ωB97M-V/C-PCM//B3LYP-D4 gives Si–Si bond rupture in aqueous medium with NH$_3$ as the etching species (silicon represented by the cluster Si(SiH$_3$)$_2$(OH)–SiH$_3$) (3 additional explicit water molecules, 1 M etchant, associative mechanism) (remark: this method missed its lab check; the change with temperature is unreliable; rough, as its top isn't a saddle) a per-bond log10 TST rate (rate in s⁻¹) for 1 M etchant at T = 80 °C of -6.7.
LC-ωPBE-D3(BJ)/SMD//B3LYP-D4 gives Si–O bond scission by H$_2$F$_3$⁻(aq) in the As-doped oxide cluster model Si(OH)$_3$-OAs(OH)$_2$ (3 additional explicit water molecules, 1 M etchant, associative mechanism) (remark: this method missed its lab check; the change with temperature is unreliable) a per-bond log10 TST rate (rate in s⁻¹) for 1 M etchant at T = 80 °C of 2.8.
DLPNO-CCSD(T)/CBS//B3LYP-D4 plus ωB97M-V/SMD solvation predicts that the aqueous cleavage of the Si-O bond of Si(OH)3-OH by F⁻ (2 further explicit waters, etchant at 1 mol/L, associative path) (remark: this method missed its lab check; the change with temperature is unreliable) has a per-bond log10 TST rate (rate in s⁻¹) for 1 M etchant at T = 80 °C of 2.0.
ωB97M-V/C-PCM//B3LYP-D4 predicts that the aqueous cleavage of the Si-O bond of SiF-O at a corner of the cube Si8O12, whose other corners bear H (a cluster model of SiO2) by HF with H3O⁺ (associative reaction path, 1 M etchant as a preformed complex, 3 added explicit waters) (remark: this method missed its lab check; the change with temperature is unreliable) has a log10 k (Eyring, per bond, k in s⁻¹, 80 °C, 1 M preassociated etchant) of -2.0.